formula	space group	functional	mean distance from the Lu site to its 6 nearest neighbours [Å]
lutetium hafnium titanium nitride (LuHfTi2N4)	P2/m, no. 10	r²SCAN	2.285
LuIBr	P2_1/m, no. 11	rVV10	2.944
Lu2Ge2Te7	C2/m, no. 12	GGA-PBEsol	3.001
Lu2Sc3GaN6	Pm	HSE	2.327
lutetium selenide (LuSe2)	C2/m, no. 12	r²SCAN	2.819
NaLiLuSbS4	P2/m	HSE	2.685
gadolinium yttrium lutetium oxide (GdY3Lu4O12)	Pm, no. 6	GGA-PBEsol	2.198